La₂CuAuZn₄Ge₂ [Amm2]; HISS; average volume per atom: 19.7 Å^3/atom
La₂Zn₂GeSn [P6̄m2]; MACE-MPA-0 (machine-learned potential); heat of formation: -0.65 eV/atom
Sr₂CuGe [Amm2]; r2SCAN meta-GGA; bulk resistivity at room temperature: 55.6 micro-ohm cm
BeMgSn₂P₄ [I4̄2m]; rVV10; reciprocal of the direction-averaged inverse hole effective mass: 0.199 mₑ; G_VRH: 36.48 GPa; E_VRH: 92.05 GPa; elastic modulus C11: 103.1 GPa; elastic modulus C12: 46.65 GPa